Calculated properties

Boltzmann equation in r²SCAN+U, with Co's mass set to 118 predicts that orthorhombic CoPt$_{3}$O$_{6}$ (#65) (temperature: 300, mass of: Co, mass: 118.0) (remark: without scattering by spins) has an average lattice thermal conductivity at 300 K (BTE, r2SCAN+U) with the atomic mass of one element changed of 25.54 W/(m·K), a κ$_{L}$ along the highest-κ$_{L}$ direction with one element's mass modified (BTE, r²SCAN+U, 300 K) of 34.25 W/(m·K), a lattice thermal conductivity along the least conductive direction at 300 K (BTE, r2SCAN+U, atomic mass of one element modified) of 20.00 W/(m·K), a ratio of κ$_{ph}$ in the most conductive direction to that in the least conductive at 300 K with one element assigned a different mass (BTE, r2SCAN with Hubbard U) of 1.71, a directionally averaged lattice thermal conductivity of the isotopically pure crystal at 300 K from the Boltzmann transport equation using r²SCAN+U, with an altered atomic mass for one element of 25.76 W/(m·K) and a r²SCAN+U phonon BTE thermal conductivity in the a direction at 300 K with a modified mass for one atomic species of 22.36 W/(m·K). Boltzmann equation in r²SCAN+U, with Lu's mass set to 69.7 predicts that rhombohedral LuCuO$_{2}$ (#166) (temperature: 300, mass of: Lu, mass: 69.7) has an average lattice thermal conductivity at 300 K (BTE, r2SCAN+U) with the atomic mass of one element changed of 22.37 W/(m·K), a κ$_{L}$ along the highest-κ$_{L}$ direction with one element's mass modified (BTE, r²SCAN+U, 300 K) of 26.19 W/(m·K), a lattice thermal conductivity along the least conductive direction at 300 K (BTE, r2SCAN+U, atomic mass of one element modified) of 20.45 W/(m·K), a ratio of κ$_{ph}$ in the most conductive direction to that in the least conductive at 300 K with one element assigned a different mass (BTE, r2SCAN with Hubbard U) of 1.28, a directionally averaged lattice thermal conductivity of the isotopically pure crystal at 300 K from the Boltzmann transport equation using r²SCAN+U, with an altered atomic mass for one element of 22.89 W/(m·K) and a r2SCAN+U BTE mode-averaged phonon linewidth normalized by frequency at 300 K with mass substitution on one element of 1.40 %. Boltzmann equation in r²SCAN+U, with V's mass set to 24.3 gives monoclinic Mg$_{4}$VO$_{5}$ (#12) (temperature: 300, mass of: V, mass: 24.3) (remark: without scattering by spins) an average lattice thermal conductivity at 300 K (BTE, r2SCAN+U) with the atomic mass of one element changed of 34.40 W/(m·K), a κ$_{L}$ along the highest-κ$_{L}$ direction with one element's mass modified (BTE, r²SCAN+U, 300 K) of 39.67 W/(m·K), a lattice thermal conductivity along the least conductive direction at 300 K (BTE, r2SCAN+U, atomic mass of one element modified) of 28.44 W/(m·K), a ratio of κ$_{ph}$ in the most conductive direction to that in the least conductive at 300 K with one element assigned a different mass (BTE, r2SCAN with Hubbard U) of 1.39, a directionally averaged lattice thermal conductivity of the isotopically pure crystal at 300 K from the Boltzmann transport equation using r²SCAN+U, with an altered atomic mass for one element of 37.51 W/(m·K) and a r²SCAN+U phonon BTE thermal conductivity in the a direction at 300 K with a modified mass for one atomic species of 34.22 W/(m·K). Boltzmann equation in r²SCAN+U, with Hf's mass set to 12 predicts that tetragonal HfWO$_{4}$ (#141) (temperature: 300, mass of: Hf, mass: 12.0) (remark: without scattering by spins) has an average lattice thermal conductivity at 300 K (BTE, r2SCAN+U) with the atomic mass of one element changed of 16.24 W/(m·K), a κ$_{L}$ along the highest-κ$_{L}$ direction with one element's mass modified (BTE, r²SCAN+U, 300 K) of 16.40 W/(m·K), a lattice thermal conductivity along the least conductive direction at 300 K (BTE, r2SCAN+U, atomic mass of one element modified) of 15.93 W/(m·K), a ratio of κ$_{ph}$ in the most conductive direction to that in the least conductive at 300 K with one element assigned a different mass (BTE, r2SCAN with Hubbard U) of 1.03, a directionally averaged lattice thermal conductivity of the isotopically pure crystal at 300 K from the Boltzmann transport equation using r²SCAN+U, with an altered atomic mass for one element of 16.29 W/(m·K) and a r²SCAN+U phonon BTE thermal conductivity in the a direction at 300 K with a modified mass for one atomic species of 16.40 W/(m·K). Boltzmann equation in r²SCAN+U, with Mg's mass set to 58.9 gives karrooite (MgTi$_{2}$O$_{5}$) (temperature: 300, mass of: Mg, mass: 58.9) an average lattice thermal conductivity at 300 K (BTE, r2SCAN+U) with the atomic mass of one element changed of 9.59 W/(m·K), a κ$_{L}$ along the highest-κ$_{L}$ direction with one element's mass modified (BTE, r²SCAN+U, 300 K) of 10.21 W/(m·K), a lattice thermal conductivity along the least conductive direction at 300 K (BTE, r2SCAN+U, atomic mass of one element modified) of 8.97 W/(m·K), a ratio of κ$_{ph}$ in the most conductive direction to that in the least conductive at 300 K with one element assigned a different mass (BTE, r2SCAN with Hubbard U) of 1.14, a directionally averaged lattice thermal conductivity of the isotopically pure crystal at 300 K from the Boltzmann transport equation using r²SCAN+U, with an altered atomic mass for one element of 9.66 W/(m·K) and a r2SCAN+U BTE mode-averaged phonon linewidth normalized by frequency at 300 K with mass substitution on one element of 2.69 %. Boltzmann equation in r²SCAN+U, with W's mass set to 96 gives monoclinic NiGaW$_{2}$O$_{8}$ (#7) (temperature: 300, mass of: W, mass: 96.0) (remark: without scattering by spins) an average lattice thermal conductivity at 300 K (BTE, r2SCAN+U) with the atomic mass of one element changed of 6.43 W/(m·K), a κ$_{L}$ along the highest-κ$_{L}$ direction with one element's mass modified (BTE, r²SCAN+U, 300 K) of 8.05 W/(m·K), a lattice thermal conductivity along the least conductive direction at 300 K (BTE, r2SCAN+U, atomic mass of one element modified) of 5.61 W/(m·K), a ratio of κ$_{ph}$ in the most conductive direction to that in the least conductive at 300 K with one element assigned a different mass (BTE, r2SCAN with Hubbard U) of 1.44, a directionally averaged lattice thermal conductivity of the isotopically pure crystal at 300 K from the Boltzmann transport equation using r²SCAN+U, with an altered atomic mass for one element of 6.46 W/(m·K) and a r²SCAN+U phonon BTE thermal conductivity in the a direction at 300 K with a modified mass for one atomic species of 8.05 W/(m·K). Boltzmann equation in r²SCAN+U, with Ga's mass set to 54.9 gives wolframite-type GaTaO4 (P2/c) (temperature: 300, grain: 50, mass of: Ga, mass: 54.9) an average lattice thermal conductivity at 300 K (BTE, r2SCAN+U) with the atomic mass of one element changed of 9.55 W/(m·K), a κ$_{L}$ along the highest-κ$_{L}$ direction with one element's mass modified (BTE, r²SCAN+U, 300 K) of 11.73 W/(m·K), a lattice thermal conductivity along the least conductive direction at 300 K (BTE, r2SCAN+U, atomic mass of one element modified) of 6.92 W/(m·K), a ratio of κ$_{ph}$ in the most conductive direction to that in the least conductive at 300 K with one element assigned a different mass (BTE, r2SCAN with Hubbard U) of 1.70, a directionally averaged lattice thermal conductivity of the isotopically pure crystal at 300 K from the Boltzmann transport equation using r²SCAN+U, with an altered atomic mass for one element of 9.57 W/(m·K) and a r2SCAN+U BTE mode-averaged phonon linewidth normalized by frequency at 300 K with mass substitution on one element of 1.76 %. Boltzmann equation in r²SCAN+U, with Ga's mass set to 52 gives normal spinel CoGa$_{2}$O$_{4}$ (temperature: 300, mass of: Ga, mass: 52.0) (remark: without scattering by spins) an average lattice thermal conductivity at 300 K (BTE, r2SCAN+U) with the atomic mass of one element changed of 24.67 W/(m·K), a κ$_{L}$ along the highest-κ$_{L}$ direction with one element's mass modified (BTE, r²SCAN+U, 300 K) of 24.67 W/(m·K), a lattice thermal conductivity along the least conductive direction at 300 K (BTE, r2SCAN+U, atomic mass of one element modified) of 24.67 W/(m·K), a ratio of κ$_{ph}$ in the most conductive direction to that in the least conductive at 300 K with one element assigned a different mass (BTE, r2SCAN with Hubbard U) of 1.00, a directionally averaged lattice thermal conductivity of the isotopically pure crystal at 300 K from the Boltzmann transport equation using r²SCAN+U, with an altered atomic mass for one element of 24.78 W/(m·K) and a r²SCAN+U phonon BTE thermal conductivity in the a direction at 300 K with a modified mass for one atomic species of 24.67 W/(m·K). Boltzmann equation in r²SCAN+U, with Nd's mass set to 40 predicts that huntite-type NdFe3(BO3)4 (temperature: 300, mass of: Nd, mass: 40.0) (remark: without scattering by spins) has an average lattice thermal conductivity at 300 K (BTE, r2SCAN+U) with the atomic mass of one element changed of 4.27 W/(m·K), a κ$_{L}$ along the highest-κ$_{L}$ direction with one element's mass modified (BTE, r²SCAN+U, 300 K) of 4.65 W/(m·K), a lattice thermal conductivity along the least conductive direction at 300 K (BTE, r2SCAN+U, atomic mass of one element modified) of 4.07 W/(m·K), a ratio of κ$_{ph}$ in the most conductive direction to that in the least conductive at 300 K with one element assigned a different mass (BTE, r2SCAN with Hubbard U) of 1.14, a directionally averaged lattice thermal conductivity of the isotopically pure crystal at 300 K from the Boltzmann transport equation using r²SCAN+U, with an altered atomic mass for one element of 4.30 W/(m·K) and a r²SCAN+U phonon BTE thermal conductivity in the a direction at 300 K with a modified mass for one atomic species of 4.07 W/(m·K). Boltzmann equation in r²SCAN+U, with Bi's mass set to 45 predicts that rhombohedral BiFeO$_{3}$ (temperature: 300, mass of: Bi, mass: 45.0) (remark: without scattering by spins) has an average lattice thermal conductivity at 300 K (BTE, r2SCAN+U) with the atomic mass of one element changed of 4.40 W/(m·K), a κ$_{L}$ along the highest-κ$_{L}$ direction with one element's mass modified (BTE, r²SCAN+U, 300 K) of 4.59 W/(m·K), a lattice thermal conductivity along the least conductive direction at 300 K (BTE, r2SCAN+U, atomic mass of one element modified) of 4.31 W/(m·K), a ratio of κ$_{ph}$ in the most conductive direction to that in the least conductive at 300 K with one element assigned a different mass (BTE, r2SCAN with Hubbard U) of 1.07, a directionally averaged lattice thermal conductivity of the isotopically pure crystal at 300 K from the Boltzmann transport equation using r²SCAN+U, with an altered atomic mass for one element of 4.40 W/(m·K) and a r²SCAN+U phonon BTE thermal conductivity in the a direction at 300 K with a modified mass for one atomic species of 4.31 W/(m·K). Boltzmann equation in r²SCAN+U, with Mn's mass set to 13.9 predicts that monoclinic Mn(IO$_{3}$)$_{2}$ (#4) (temperature: 300, mass of: Mn, mass: 13.9) (remark: without scattering by spins) has an average lattice thermal conductivity at 300 K (BTE, r2SCAN+U) with the atomic mass of one element changed of 2.07 W/(m·K), a κ$_{L}$ along the highest-κ$_{L}$ direction with one element's mass modified (BTE, r²SCAN+U, 300 K) of 2.54 W/(m·K), a lattice thermal conductivity along the least conductive direction at 300 K (BTE, r2SCAN+U, atomic mass of one element modified) of 1.31 W/(m·K), a ratio of κ$_{ph}$ in the most conductive direction to that in the least conductive at 300 K with one element assigned a different mass (BTE, r2SCAN with Hubbard U) of 1.94, a directionally averaged lattice thermal conductivity of the isotopically pure crystal at 300 K from the Boltzmann transport equation using r²SCAN+U, with an altered atomic mass for one element of 2.07 W/(m·K) and a r²SCAN+U phonon BTE thermal conductivity in the a direction at 300 K with a modified mass for one atomic species of 2.53 W/(m·K). Boltzmann equation in r²SCAN+U, with Eu's mass set to 87.6 predicts that cubic EuCu$_{3}$O$_{4}$ (#223) (temperature: 300, mass of: Eu, mass: 87.6) (remark: without scattering by electrons or spins; metallic, and in good metals electrons carry most of the heat; the lattice part leaves out scattering by electrons, so may be too high) has an average lattice thermal conductivity at 300 K (BTE, r2SCAN+U) with the atomic mass of one element changed of 6.07 W/(m·K), a κ$_{L}$ along the highest-κ$_{L}$ direction with one element's mass modified (BTE, r²SCAN+U, 300 K) of 6.07 W/(m·K), a lattice thermal conductivity along the least conductive direction at 300 K (BTE, r2SCAN+U, atomic mass of one element modified) of 6.07 W/(m·K), a ratio of κ$_{ph}$ in the most conductive direction to that in the least conductive at 300 K with one element assigned a different mass (BTE, r2SCAN with Hubbard U) of 1.00, a directionally averaged lattice thermal conductivity of the isotopically pure crystal at 300 K from the Boltzmann transport equation using r²SCAN+U, with an altered atomic mass for one element of 6.12 W/(m·K) and a r²SCAN+U phonon BTE thermal conductivity in the a direction at 300 K with a modified mass for one atomic species of 6.07 W/(m·K). Boltzmann equation in r²SCAN+U, with Ba's mass set to 55.9 gives orthorhombic BaFe$_{2}$O$_{4}$ (#36) (temperature: 300, grain: 50, mass of: Ba, mass: 55.9) (remark: without scattering by spins) an average lattice thermal conductivity at 300 K (BTE, r2SCAN+U) with the atomic mass of one element changed of 2.50 W/(m·K), a κ$_{L}$ along the highest-κ$_{L}$ direction with one element's mass modified (BTE, r²SCAN+U, 300 K) of 2.79 W/(m·K), a lattice thermal conductivity along the least conductive direction at 300 K (BTE, r2SCAN+U, atomic mass of one element modified) of 2.30 W/(m·K), a ratio of κ$_{ph}$ in the most conductive direction to that in the least conductive at 300 K with one element assigned a different mass (BTE, r2SCAN with Hubbard U) of 1.21, a directionally averaged lattice thermal conductivity of the isotopically pure crystal at 300 K from the Boltzmann transport equation using r²SCAN+U, with an altered atomic mass for one element of 2.50 W/(m·K) and a r²SCAN+U phonon BTE thermal conductivity in the a direction at 300 K with a modified mass for one atomic species of 2.30 W/(m·K). Boltzmann equation in r²SCAN+U, with La's mass set to 69.7 gives trigonal LaCrTeO$_{6}$ (#163) (temperature: 300, mass of: La, mass: 69.7) (remark: without scattering by spins) an average lattice thermal conductivity at 300 K (BTE, r2SCAN+U) with the atomic mass of one element changed of 8.61 W/(m·K), a κ$_{L}$ along the highest-κ$_{L}$ direction with one element's mass modified (BTE, r²SCAN+U, 300 K) of 9.76 W/(m·K), a lattice thermal conductivity along the least conductive direction at 300 K (BTE, r2SCAN+U, atomic mass of one element modified) of 6.32 W/(m·K), a ratio of κ$_{ph}$ in the most conductive direction to that in the least conductive at 300 K with one element assigned a different mass (BTE, r2SCAN with Hubbard U) of 1.54, a directionally averaged lattice thermal conductivity of the isotopically pure crystal at 300 K from the Boltzmann transport equation using r²SCAN+U, with an altered atomic mass for one element of 8.67 W/(m·K) and a r²SCAN+U phonon BTE thermal conductivity in the a direction at 300 K with a modified mass for one atomic species of 9.76 W/(m·K). Boltzmann equation in r²SCAN+U, with O's mass set to 64 predicts that tetragonal Bi$_{2}$NiO$_{6}$ (#136) (temperature: 300, mass of: O, mass: 64.0) (remark: without scattering by spins) has an average lattice thermal conductivity at 300 K (BTE, r2SCAN+U) with the atomic mass of one element changed of 6.45 W/(m·K), a κ$_{L}$ along the highest-κ$_{L}$ direction with one element's mass modified (BTE, r²SCAN+U, 300 K) of 7.55 W/(m·K), a lattice thermal conductivity along the least conductive direction at 300 K (BTE, r2SCAN+U, atomic mass of one element modified) of 5.89 W/(m·K), a ratio of κ$_{ph}$ in the most conductive direction to that in the least conductive at 300 K with one element assigned a different mass (BTE, r2SCAN with Hubbard U) of 1.28, a directionally averaged lattice thermal conductivity of the isotopically pure crystal at 300 K from the Boltzmann transport equation using r²SCAN+U, with an altered atomic mass for one element of 6.47 W/(m·K) and a r²SCAN+U phonon BTE thermal conductivity in the a direction at 300 K with a modified mass for one atomic species of 5.89 W/(m·K). Boltzmann equation in r²SCAN+U, with Mg's mass set to 50.9 predicts that rhombohedral CaMgO$_{2}$ (#166) (temperature: 300, mass of: Mg, mass: 50.9) has an average lattice thermal conductivity at 300 K (BTE, r2SCAN+U) with the atomic mass of one element changed of 10.54 W/(m·K), a κ$_{L}$ along the highest-κ$_{L}$ direction with one element's mass modified (BTE, r²SCAN+U, 300 K) of 10.73 W/(m·K), a lattice thermal conductivity along the least conductive direction at 300 K (BTE, r2SCAN+U, atomic mass of one element modified) of 10.18 W/(m·K), a ratio of κ$_{ph}$ in the most conductive direction to that in the least conductive at 300 K with one element assigned a different mass (BTE, r2SCAN with Hubbard U) of 1.05, a directionally averaged lattice thermal conductivity of the isotopically pure crystal at 300 K from the Boltzmann transport equation using r²SCAN+U, with an altered atomic mass for one element of 10.80 W/(m·K) and a r2SCAN+U BTE mode-averaged phonon linewidth normalized by frequency at 300 K with mass substitution on one element of 2.65 %.